Calculations on Be2Pt3Sr (P6/mmm) with DFT-r2SCAN yield a density of 12.27 g/cm³, a cohesive energy of 5.30 eV/atom and a states at Fermi level of 0.29 per eV per atom.
Calculations on TcCoCl6 (P4/n) with r²SCAN+U yield a density of 2.59 g/cm³.
Experimentally, ZnCu2SiSe4 (orthorhombic, Pmn21) has a density of 5.25 g/cm³ (calculated from lattice parameters). With r²SCAN+rVV10, we obtain for ZnCu2SiSe4 (I-42m) a density of 5.34 g/cm³, an energy above competing phases of 6 meV/atom and a cohesive energy of 3.67 eV/atom.
Calculations on MnNiS2 (P-3m1) with DFT-r2SCAN yield a density of 4.54 g/cm³ and a cohesive energy of 4.10 eV/atom.
Calculations on PdSe2Cl6 (P-1) with r²SCAN+rVV10 yield a density of 3.38 g/cm³, an energy above competing phases of 12 meV/atom and a cohesive energy of 2.50 eV/atom.
With DFT-r2SCAN, we obtain for Bi6ZnMn6 (P-62m) a density of 8.94 g/cm³, an energy above competing phases of 90 meV/atom, a cohesive energy of 2.62 eV/atom and a states at Fermi level of 0.40 per eV per atom.
Calculations on BaAl2O7B2 (Cm) (ISPIN = 1) with DFT-r2SCAN yield a density of 3.05 g/cm³ and a cohesive energy of 6.50 eV/atom.
With DFT-r2SCAN, we obtain for Ni2KGeP (P21/m) a density of 4.31 g/cm³, a cohesive energy of 3.90 eV/atom and a states at Fermi level of 0.358 per eV per atom.